When an amorphous SiO2–HfO2 dielectric stack incorporating a layer of B–Te–O with cation fractions of 50% B and 50% Te is calculated with r2SCAN (remark: a learned potential made the glass), the Vth shift is -0.811 V, the thickness increase is 2.91 angstrom and the formation energy per cation from the crystalline oxide is -0.048 eV. When the CuGaS2 (110) [I-42d]/InGaSb2 (100) [P-4m2] [zincblende (110)] interface is calculated with r²SCAN+rVV10 with HSE06 band edges, the VBM of CuGaS2 relative to InGaSb2 is -0.845 eV and the CBM of CuGaS2 relative to InGaSb2 is 1.23 eV. We ran r²SCAN+rVV10 with HSE06 band edges on the ZnRh2O4 (111) [Fd-3m]/WSe2 (0001) [P6_3/mmc] interface and found that its VBM of ZnRh2O4 relative to WSe2 is -0.691 eV and its CBM of ZnRh2O4 relative to WSe2 is 0.827 eV. We ran r²SCAN+rVV10 with HSE06 band edges on Fm-3m SrSe(100) on F-43m ZnS(100) and found that its VBM of SrSe relative to ZnS is 0.252 eV and its CBM of SrSe relative to ZnS is -0.213 eV. We ran r²SCAN+rVV10 with HSE06 band edges on the SrS (100) [Fm-3m]/Sr2ZnN2 (001) [I4/mmm] interface and found that its VBM of SrS relative to Sr2ZnN2 is -2.30 eV and its CBM of SrS relative to Sr2ZnN2 is -0.500 eV. When Ti(0001) on ZrO2-ended BaZrO3(001) (cubic perovskite structure) is calculated with r²SCAN+rVV10 (remark: this method failed a lab check: a work of adhesion's change between two substrates), the separation work is 2.12 J/m2, the adhesion work (no more than twice the surface energy of the metal) is 2.12 J/m2 and the contact angle is 96.7 deg. When the Ag (110)/monolayer SnS junction is calculated with r²SCAN+rVV10, the ideal work of separation (unrelaxed) is 0.884 J/m2, the interlayer spacing at the contact is 2.31 angstrom, the work function Φ of the contact is 4.18 eV and the change in vacuum level upon adsorption of the 2D material is -0.278 eV. We ran a dielectric-dependent hybrid + SOC on CaHfO3/KTaO3 on KTaO3(001) (remark: this method failed a lab check: barrier for electrons) and found that its CBM of KTaO3 relative to CaHfO3 is -2.66 eV. When a film of Nb3Sn (110) [Pm-3n] on FeP2 (010) [Pnnm] is calculated with r²SCAN+rVV10 with HSE06 band edges (remark: this method failed a lab check: a barrier's change between two metals on one substrate), the φBn is 0.330 eV and the φBp is 1.28 eV. When CuAu (101) on a Sc2Si2O7 (111) (thortveitite structure) substrate is calculated with r²SCAN+rVV10 (remark: this method failed a lab check: a work of adhesion's change between two substrates), the separation work is 0.830 J/m2, the adhesion work (no more than twice the surface energy of the metal) is 0.828 J/m2 and the contact angle is 114 deg. When TaPd (P4/nmm) is calculated with r2SCAN, the volume is 16.4 Å³ per atom. We ran r2SCAN on TiMoP (P-62m) and found that its elastic shear modulus is 119 GPa and its tensile modulus is 302 GPa. When the SrWO4 (112) [I4_1/a]/Ge (111) [Fd-3m] interface, lattice match 2 is calculated with r²SCAN+rVV10, the ideal work of separation (W_sep) is 0.854 J/m2, the minimum distance across the interface d_min is 1.90 angstrom and the interfacial dipole is -0.767 eV. When Nb0.6Si0.4O2.3 on a GaN substrate is calculated with r²SCAN with hybrid band edges (remark: a learned potential made the glass; this method failed a lab check: barrier for electrons), the conduction band discontinuity (Nb0.6Si0.4O2.3 relative to GaN) is 1.08 eV. When the ZnTe (100) [F-43m]/Sr3Ti2O7 (001) [I4/mmm] interface is calculated with r²SCAN+rVV10, the ideal work of separation (W_sep) is 0.757 J/m2, the minimum distance across the interface d_min is 1.92 angstrom and the interfacial dipole is 2.62 eV. When a WSTe/ZrS2 heterobilayer is calculated with r²SCAN+rVV10 with HSE06 band edges (remark: unreliable, as it has next to no gap), the CBM of WSTe relative to ZrS2 is 1.45 eV.